compound  system  method  remark  initial-state In 1s binding energy relative to the average for indium in the defect-free film [eV]  ΔEB(In 1s, initial state) with respect to the same site in the defect-free cell [eV]
amorphous InGaZnO4 cooled from the melt at 3 K/ps  In atom (bonded to 6 O; 3.13 Å from the defect) at interstitial H (charge -1; as a hydroxyl; nearest metals Ga at 2.3 Å, Zn at 2.5 Å, Zn at 2.6 Å, In at 3.0 Å and Zn at 3.1 Å)  DFT-r2SCAN  not checked against measurements; a learned potential made the glass; it may ionize in a larger cell; metals trap two of the electrons, and in HSE06 such forms are almost never as stable as charge +1; without the cell's charged background, about 0.2 eV higher per unit of positive charge; with the core hole its sign may differ  -0.14  -0.39